Computed values

tetragonal ditantalum silicide (I4/mcm), lithium incorporated on the silicon sublattice, sublattice concentration 1/8 / r2SCAN / lattice parameter a: 6.178 Å / cell length c: 5.020 Å / average distance from the impurity site to the 10 nearest atoms: 2.591 Å / ΔV_atom/V_atom: -0.248 %
trigonal KFr₂I₃ (P3̄m1) / r2SCAN / bulk modulus K: 10 GPa
rhombohedral InHf₆N (R3̄), (112̄0) surface, 4.2 Å thick film / r2SCAN / vacuum work function: 3.62 eV
tetragonal Ni₄Pd (I4/m), (110) surface, 12.0 Å thick film / r2SCAN / vacuum work function: 4.36 eV
hexagonal Sc₂TeS (P6₃/mmc), neutral oxygen interstitial defect, 32-atom supercell / PBEsol / density of states within about 0.4 eV of the Fermi energy: 0.391 states/eV per atom
orthorhombic ZnCo₂Sc₂ (Immm), (100) surface, 11.8 Å thick film / PBEsol / surface energy γ: 1.85 J m⁻²
monoclinic ScSbSe₂Te (Cm) / r2SCAN+D3(BJ) / average volume per atom: 27.5 Å³/atom
NbRu2Al (Fm-3m), Zn substituting for Ru, 1 in 16 / PET-OMat-S (machine-learned potential) / substitutional energy: 1.70 eV
trigonal Fe₂CaBa₃O₉ (P3̄m1), neutral calcium-on-iron antisite defect, 30-atom supercell / PBEsol / total magnetic moment per cell: 2.088 μ_B / largest on-site spin moment: 2.148 μ_B
Pd3In (Pmmn), (100) surface, 6.9 Å film / r2SCAN / vacuum work function: 4.71 eV
rhombohedral AgPt₂Mg₄ (R3̄m), neutral silver interstitial, 28-site supercell, all Δμ = 0 relative to the elemental phases / PET-MAD-S 1.6 (machine-learned potential) / formation energy: -0.12 eV
tetragonal GaPtNb₆ (I4/mmm), (100) surface, 9.5 Å thick film / HSE12s (remark: doubtful) / density of states within about 0.2 eV of the Fermi energy: 0.929 states/eV per atom
NiAuSn4 (P4/mmm), (101) surface, 14.9 Å film / BEEF-vdW (remark: doubtful) / density of states within about 0.2 eV of the Fermi energy: 0.501 states/eV per atom
Zn3S2Se (Pm) / TPSS / calculated width of the largest electronic gap close to EF: 1.881 eV / calculated energy of the lowest unoccupied state relative to the highest occupied state: 1.881 eV
monoclinic Ge₆Si₅C₃ (Cm), boron incorporated on the carbon sublattice (next to 4 Ge), sublattice concentration 1/6 / LDA (remark: doubtful: it includes the strain energy of another functional's geometry) / substitutional energy: -1.24 eV
FeRh4ZnIn2 (P4/mmm) / MACE-MPA-0 (machine-learned potential) / GH: 56.44 GPa / Young's modulus E in the Hill approximation: 151.8 GPa / second-order elastic constant C11: 261.2 GPa / second-order elastic constant C12: 82.90 GPa / second-order elastic constant C13: 144.2 GPa / second-order elastic constant C33: 199.2 GPa